r2SCAN meta-GGA run on InGaZnO4 (amorphous, low density, 5.24 g/cm³), O atom (neighbours Ga at 1.98 Å (which has 5 O), In at 2.19 Å (4 O), In at 2.21 Å (5 O), In at 2.23 Å (5 O); 2.47 Å from the defect) at an O vacancy holding two H (charge 0; as two H on metals; the missing O was bonded to 2 In and 1 Ga; nearest metals Ga at 1.8 Å, In at 2.3 Å, In at 2.4 Å, Ga at 3.2 Å and Ga at 3.4 Å) (remark: such values missed their lab check; a learned potential made the glass) finished: quadrupole coupling C_Q of ¹⁷O = 1.13 MHz, field-gradient asymmetry η = 0.73
r2SCAN with HSE06 band edges run on alpha-aluminium oxide (R-3c, No. 167), Pt at the Al position (Pt_Al) (remark: spin-orbit coupling matters here, and is left out; less sure for a partly filled d or f shell; an unsure finite-size correction; the host's gap may be too narrow) finished: transition level above valence band (-1/-3) = 6.23 eV, transition level below conduction band (-1/-3) = 1.88 eV
transition-state theory on optB88-vdW//r2SCAN+rVV10 run on bare Ru(0001), reaction Hf(NEtMe)4 → C12H31HfN4* + H* (by C-H scission; Hf(NEtMe)4 = tetrakis(ethylmethylamido)hafnium) at a full inhibitor layer of (dimethylamino)trimethylsilane (bound by SiMe3(NMe2) → SiC5H14N* + ½ H2; 1.9 per nm²), less one molecule per cell,, 1.57 nm² cell, gas at 10 Pa (remark: not checked against measurements; an unconfirmed saddle; assumes that the H is carried off; the inhibitors move aside, over an unknown barrier; with estimated vibrations) finished: log10 of the net rate per site in s⁻¹, ignoring competing reactions (150 °C) = 4.1, log10 of the net rate per site in s⁻¹, ignoring competing reactions (250 °C) = 4.1, log10 of the net rate per site in s⁻¹, ignoring competing reactions (350 °C) = 4.0
HSE06 hybrid DFT run on AlSb (F-43m), Cu on Al's site, charge -2 (remark: its small supercell probably lowers the symmetry) finished: on-site force constant of Cu (in any direction) = 5.1 eV/Å²
rev-vdW-DF2 run on reaction WOF4(g) + 5/3 Si3H8(g) → WSi2(s) + 2 SiF2(g) + SiO(g) + 20/3 H2(g) (remark: this method missed its lab check, putting depositions too far uphill) finished: electronic reaction energy = -0.42 eV, reaction free energy with each gas at 1 bar (200 °C) = -4.63 eV, reaction free energy with each gas at 1 bar (300 °C) = -5.42 eV, reaction free energy with each gas at 1 bar (400 °C) = -6.21 eV
DFT (PBEsol) run on β-MgPd3 finished: lattice constant a = 3.9062 Å
r2SCAN meta-GGA run on moly disilicide (MoSi2) (I4/mmm, No. 139), C11b structure, uniaxial tension along [110], all other stress components relaxed (remark: past the first instability in r2SCAN) finished: true tensile stress (at 12.5% tensile strain) = 34.8 GPa, true tensile stress (at 15% tensile strain) = 37.6 GPa, true tensile stress (at 17.5% tensile strain) = 39.4 GPa, true tensile stress (at 20% tensile strain) = 40.3 GPa, true tensile stress (at 22.5% tensile strain) = 40.4 GPa, true tensile stress (at 25% tensile strain) = 39.8 GPa
r2SCAN ΔSCF on r2SCAN+rVV10 geometries run on amorphous SiO2 with 4.1 OH per nm², C atom (in C12H33HfN4; bonded to 2 H, N and C; C-N 1.46 Å, C-C 1.53 Å; one of 3 alike) of reacted Hf(NEtMe)4 (turned into C12H33HfN4 (with H from the slab, on O)), coverage 0.69 per nm² (remark: its lab check passed, but had no case like this; one small patch, and a learned potential made the glass; the surface is metastable, as it has a lower form; other products may be lower) finished: core-level C 1s binding energy (from the vacuum level of the adsorbate-free surface, calibrated to one measured line) = 290.20 eV
ωB97M-V/SMD//B3LYP-D4 run on aqueous cleavage of the Ti-N bond of Ti(OH)3-NHTi(OH)3 (a cluster model of the oxidised surface of a nitride of Ti) by water (helped by NH3), with 3 extra water molecules treated explicitly, 1 mol L⁻¹ etchant, via hydrolysis (remark: this method missed its lab check; the metal has fewer neighbors than in many solids, so may react far more easily than its film; the metal may hold too few waters; ωB97M-V's barriers on metals are below measured ones; forms with a further bridge, which can be much lower, were left out) finished: gas-phase electronic part of the Gibbs energy barrier at 25 °C = 70.7 kJ/mol, continuum solvation part of the Gibbs energy barrier at 25 °C = -30.9 kJ/mol, zero-point part of the Gibbs energy barrier at 25 °C = -11.8 kJ/mol, thermal enthalpy part of the Gibbs energy barrier at 25 °C = 1.3 kJ/mol, entropic (-TΔS) part of the Gibbs energy barrier at 25 °C = -0.9 kJ/mol
r2SCAN-D4//ωB97X-D3(BJ) run on gas-phase dissociative ionization e⁻ + SiMe3(NHtBu) → SiMe3⁺ + NHtBu + 2 e⁻ (remark: not checked against measurements) finished: thermochemical threshold energy at 0 K = 10.31 eV
PBEsol + Landauer transport run on Mo in place of Si at the (011) twin boundary in C54-phase TiSi2, 0.88 solute atoms per square nanometre, a-axis shortest, c-axis longest (remark: the same calculation in r2SCAN missed its lab check on pure metals' clean boundaries; may not be converged) finished: specific resistance added to the clean boundary's = 0.277 fΩ m², specific resistance = 1.06 fΩ m², mean electron reflection probability = 39.3 %, Landauer conductance per area = 0.3709 ×10¹⁵ S/m²
r2SCAN+rVV10//rev-vdW-DF2 run on SiHI2 on the mixed cobalt/silicon-terminated CoSi (100) surface (remark: the same calculation in rev-vdW-DF2 missed its lab check; the slab's lower magnetic state isn't used) finished: formation energy (against HI(g), SiH4(g) and H2(g)) = -4.13 eV